According to r2SCAN, a random solid solution of CuAl(S<sub>1−x</sub>Se<sub>x</sub>)<sub>2</sub> (x = 0.375) (I-42d) has an energy of mixing of 7.5 meV/atom, an interaction parameter Ω of 0.064 eV per shared site, a density of 4.04 g/cc and a deviation from Vegard's law, (V − V<sub>Vegard</sub>)/V<sub>Vegard</sub> of -0.1 %.
According to r2SCAN, a random solid solution of (Ta<sub>x</sub>V<sub>1−x</sub>)<sub>2</sub>C (x = 0.738) (P-3m1) has an energy of mixing of 40.5 meV/atom, an interaction parameter Ω of 0.314 eV per shared site, a density of 12.92 g/cc and a deviation from Vegard's law, (V − V<sub>Vegard</sub>)/V<sub>Vegard</sub> of 1.1 %.
According to r2SCAN, a random solid solution of Co<sub>x</sub>Rh<sub>1−x</sub>Al (x = 0.233) (Pm-3m) has an energy of mixing of 9.5 meV/atom, an interaction parameter Ω of 0.106 eV per shared site, a density of 7.72 g/cc and a deviation from Vegard's law, (V − V<sub>Vegard</sub>)/V<sub>Vegard</sub> of 0.8 %.